DFT results

r2SCAN run on Al₃Ca₃Cd₂Zn (space group P-62m) finished: resistivity from phonons at 300 K (in the basal plane) = 23.41 μΩ cm, resistivity from phonons at 300 K (along c) = 16.49 μΩ cm, electron-phonon coupling constant λ = 0.313, electrons' mean free path at 300 K = 9.270 nm